First-principles data

[HSE06] Co2LaBP in I4mm, No. 107, neutral P on the B site (P_B), 25-atom supercell, elemental reference states (remark: doubtful: it includes the strain energy of another functional's geometry): formation energy = -1.32 eV
[LDA] RuRh2Co in P4/mmm, (110) surface, 7.5 Å film (remark: doubtful: it includes the strain energy of another functional's geometry): surface energy = 3.11 J/m2
[rigid-ion Morse (force field)] (100)-oriented Ruddlesden-Popper TiSr2O4 surface in I4/mmm, No. 139, 9.7-Å-thick slab: surface energy = 1.08 J/m2
[LAK] MoYAs3 in P2_1/m, No. 11: theoretical band gap = 0.00 eV
[WC] TlOCl, I substituting for Cl in a sheet, 1 in 8 (remark: doubtful): ionization energy = 7.12 eV
[MGGAC] Sn2AgPd2 in P-3m1, No. 164, substitutional Ga impurity at the Sn site (Ga_Sn), 1 of 12 replaced: density of states within about 0.4 eV of the Fermi level = 0.307 states/eV per atom
[PBEsol+DMFT] Pt2Co3Rh in P-3m1, No. 164: theoretical band gap = 0.00 eV
[r2SCAN+SOC] Sn2Mg6Ba in P4/mmm, No. 123, substitutional Ag impurity at the Mg site (Ag_Mg) (14-fold site), 1 of 24 replaced: substitution energy = -0.16 eV
[r2SCAN] (10-10)-oriented YKTe2 surface in R-3m, No. 166, 12.8-Å-thick slab: work function = 4.21 eV
[LAK] ordered Zr0.75Ti0.25O2 in Fmm2, No. 42, substitutional Y impurity at the Zr site (Y_Zr) (4-fold site), 1 of 6 replaced: net spin moment of the cell = 1 μB, largest spin moment on one atom = 0.137 μB
[SOGGA] Cu2SrO3 in Pmmn, No. 59, substitutional H impurity at the O site (H_O) (6-fold site), 1 of 24 replaced: density of states within about 0.4 eV of the Fermi level = 0.309 states/eV per atom
[r2SCAN] ordered Ga0.8Al0.2P0.4As0.6 in Imm2, No. 44, substitutional Bi impurity at the As site (Bi_As) (site 2 of 3), 1 of 15 replaced: substitution energy = 1.66 eV
[PBEsol+D3(BJ)] MgCaLi2Br6 in R3, No. 146 (remark: doubtful: it includes the strain energy of another functional's geometry): formation energy = -1.93 eV/atom
[LDA] Sn3ZrSe8 in P2/m, No. 10 (remark: doubtful: it includes the strain energy of another functional's geometry): formation energy = -0.52 eV/atom
[HSE06] (001)-oriented ScBa2O4 surface in I4/mmm, No. 139, 13.2-Å-thick slab: density of states within about 0.2 eV of the Fermi level = 0.771 states/eV per atom
[SevenNet-l3i5 (machine-learned potential)] Ir3SeSTe4 in Cm, No. 8: shear modulus (Hill average) = 22.55 GPa, Young's modulus (Hill average) = 61.06 GPa, highest zone-centre vibration of the computed cell = 280.5 cm⁻¹, energy of mixing from Ir3Se2Te4 and Ir3S2Te4 in the C2/m structure = 1.809 meV/atom, Poisson's ratio (Hill average) = 0.354, longitudinal speed of sound in a polycrystal = 3.200 km/s
[PBEsol] In2Cu17 in R-3m, No. 166, substitutional Ge impurity at the In site (Ge_In), 1 of 4 replaced: lattice constant a = 8.240 Å, lattice constant c = 12.33 Å, mean distance from the doped site to its 19 nearest neighbours = 3.035 Å, change in volume per atom = -0.511 %
[PBEsol] antiperovskite Mn4N in Pm-3m, In substituting for Mn (12-fold site), 1 in 32 (remark: doubtful): density of states within about 0.4 eV of the Fermi level = 0.918 states/eV per atom, spin polarisation near the Fermi level = 31.10 %, net spin moment of the cell = 6.508 μB, largest spin moment on one atom = 3.377 μB
[r2SCAN+D3(BJ)] Li6NCl3 in P-3m1, (11-20) surface, 7.2 Å film (remark: doubtful: it includes the strain energy of another functional's geometry): surface energy = 0.65 J/m2
[LDA+SOC] BaGeAs, (11-20) film, t ≈ 9 Å, outermost As atoms replaced with Sb: theoretical band gap = 0.00 eV
[r2SCAN+SOC] (010)-oriented BiSn5Se6 surface in C2/m, No. 12, 6.2-Å-thick slab (remark: doubtful): density of states within about 0.2 eV of the Fermi level = 0.272 states/eV per atom
[SevenNet-l3i5 (machine-learned potential)] MnTiHfMg3N6 in C2, No. 5: bulk modulus = 183 GPa
[PBEsol] YNbN2 in P63/mmc: lowest optical phonon at the zone centre (negative if imaginary) = 117.4 cm⁻¹
[r2SCAN] A15 Cr3Rh in Pm-3n, Ru substituting for Rh, 1 in 8: density of states within about 0.4 eV of the Fermi level = 1.348 states/eV per atom